First-principles data

According to Boltzmann equation in r2SCAN+U, NaLa4S5 (I4/m) has a coherence fraction κ_C/κ_L at room temperature (r2SCAN+U, BTE) of 0.44 % and an average phonon linewidth-to-frequency ratio at room temperature from the Boltzmann transport equation with r2SCAN+U of 1.52 %. According to Boltzmann equation in r2SCAN+U, LiNi2O4 (#74) has a coherence fraction κ_C/κ_L at room temperature (r2SCAN+U, BTE) of 1.41 % and an average phonon linewidth-to-frequency ratio at room temperature from the Boltzmann transport equation with r2SCAN+U of 0.70 %. At the Boltzmann equation in r2SCAN+U level, La2FeAlO6 (#148) shows a coherence fraction κ_C/κ_L at room temperature (r2SCAN+U, BTE) of 12.98 % and an average frequency-normalised phonon broadening at room temperature at the r2SCAN+U level of 3.0 %. According to Boltzmann equation in r2SCAN+U+rVV10, orthorhombic CuGeO3 (#51) has a coherence fraction κ_C/κ_L at room temperature (r2SCAN+U, BTE) of 2.00 % and an average phonon linewidth-to-frequency ratio at room temperature from the Boltzmann transport equation with r2SCAN+U of 1.90 %. According to Boltzmann equation in r2SCAN+U, Na2FeF5 (C2/c) has a coherence fraction κ_C/κ_L at room temperature (r2SCAN+U, BTE) of 39.62 % and an average phonon linewidth-to-frequency ratio at room temperature from the Boltzmann transport equation with r2SCAN+U of 7.68 %. At the Boltzmann equation in r2SCAN+U level, grattarolaite (Fe3O3(PO4)) (R3m) shows a coherence fraction κ_C/κ_L at room temperature (r2SCAN+U, BTE) of 9.23 % and an average phonon linewidth-to-frequency ratio at room temperature from the Boltzmann transport equation with r2SCAN+U of 2.96 %. At the Boltzmann equation in r2SCAN+U level, Y2CrSbO7 (#74) shows a coherence fraction κ_C/κ_L at room temperature (r2SCAN+U, BTE) of 15.58 % and an average phonon linewidth-to-frequency ratio at room temperature from the Boltzmann transport equation with r2SCAN+U of 3.31 %. At the Boltzmann equation in r2SCAN+U level, Ca2Cu(PO4)2 (P-1) shows a coherence fraction κ_C/κ_L at room temperature (r2SCAN+U, BTE) of 31.00 % and an average phonon linewidth-to-frequency ratio at room temperature from the Boltzmann transport equation with r2SCAN+U of 7.40 %. At the Boltzmann equation in r2SCAN+U level, CaMnF6 (#148) shows a coherence fraction κ_C/κ_L at room temperature (r2SCAN+U, BTE) of 20.91 % and an average frequency-normalised phonon broadening at room temperature at the r2SCAN+U level of 5.8 %. At the Boltzmann equation in r2SCAN+U level, Ca3MnO4 (#12) shows a coherence fraction κ_C/κ_L at room temperature (r2SCAN+U, BTE) of 9.46 % and an average phonon linewidth-to-frequency ratio at room temperature from the Boltzmann transport equation with r2SCAN+U of 4.27 %. At the Boltzmann equation in r2SCAN+U level, Fe2GeO5 (#2) shows a coherence fraction κ_C/κ_L at room temperature (r2SCAN+U, BTE) of 7.71 % and an average phonon linewidth-to-frequency ratio at room temperature from the Boltzmann transport equation with r2SCAN+U of 1.88 %. At the Boltzmann equation in r2SCAN+U level, Mn3WO6 (#148) shows a coherence fraction κ_C/κ_L at room temperature (r2SCAN+U, BTE) of 32.88 % and an average phonon linewidth-to-frequency ratio at room temperature from the Boltzmann transport equation with r2SCAN+U of 6.05 %. According to Boltzmann equation in r2SCAN+U, GdMoO4F (#14) has a coherence fraction κ_C/κ_L at room temperature (r2SCAN+U, BTE) of 16.79 % and an average phonon linewidth-to-frequency ratio at room temperature from the Boltzmann transport equation with r2SCAN+U of 3.43 %. According to Boltzmann equation in r2SCAN+U, MgV2O4 (I41/a) has a coherence fraction κ_C/κ_L at room temperature (r2SCAN+U, BTE) of 1.17 % and an average frequency-normalised phonon broadening at room temperature at the r2SCAN+U level of 0.7 %. According to Boltzmann equation in r2SCAN+U, CsMgVF6 (#74) has a coherence fraction κ_C/κ_L at room temperature (r2SCAN+U, BTE) of 31.15 % and an average frequency-normalised phonon broadening at room temperature at the r2SCAN+U level of 4.7 %. At the Boltzmann equation in r2SCAN+U level, Ni2Te3O8 (#15) shows a coherence fraction κ_C/κ_L at room temperature (r2SCAN+U, BTE) of 10.07 % and an average phonon linewidth-to-frequency ratio at room temperature from the Boltzmann transport equation with r2SCAN+U of 2.22 %. According to Boltzmann equation in r2SCAN+U, MnSn(BO3)2 (#148) has a coherence fraction κ_C/κ_L at room temperature (r2SCAN+U, BTE) of 2.15 % and an average phonon linewidth-to-frequency ratio at room temperature from the Boltzmann transport equation with r2SCAN+U of 1.18 %. According to Boltzmann equation in r2SCAN+U, MoO(PO4) (#9) has a coherence fraction κ_C/κ_L at room temperature (r2SCAN+U, BTE) of 5.25 % and an average phonon linewidth-to-frequency ratio at room temperature from the Boltzmann transport equation with r2SCAN+U of 1.69 %. At the Boltzmann equation in r2SCAN+U level, PdCrSbO6 (P42nm) shows a coherence fraction κ_C/κ_L at room temperature (r2SCAN+U, BTE) of 1.43 % and an average phonon linewidth-to-frequency ratio at room temperature from the Boltzmann transport equation with r2SCAN+U of 0.62 %. At the Boltzmann equation in r2SCAN+U level, Fe5(PO4)4 (P-1) shows a coherence fraction κ_C/κ_L at room temperature (r2SCAN+U, BTE) of 21.55 % and an average frequency-normalised phonon broadening at room temperature at the r2SCAN+U level of 3.8 %. At the Boltzmann equation in r2SCAN+U level, BaNd2NiO5 (#71) shows a coherence fraction κ_C/κ_L at room temperature (r2SCAN+U, BTE) of 20.00 % and an average phonon linewidth-to-frequency ratio at room temperature from the Boltzmann transport equation with r2SCAN+U of 7.20 %. According to Boltzmann equation in r2SCAN+U, fingerite (Cu11V6O26) has a coherence fraction κ_C/κ_L at room temperature (r2SCAN+U, BTE) of 32.90 % and an average frequency-normalised phonon broadening at room temperature at the r2SCAN+U level of 3.9 %. According to Boltzmann equation in r2SCAN+U, spinel MnFe2O4 has a coherence fraction κ_C/κ_L at room temperature (r2SCAN+U, BTE) of 3.04 % and an average frequency-normalised phonon broadening at room temperature at the r2SCAN+U level of 1.9 %. At the Boltzmann equation in r2SCAN+U level, orthorhombic CrVO4 (Cmcm) shows a coherence fraction κ_C/κ_L at room temperature (r2SCAN+U, BTE) of 0.83 % and an average phonon linewidth-to-frequency ratio at room temperature from the Boltzmann transport equation with r2SCAN+U of 0.64 %.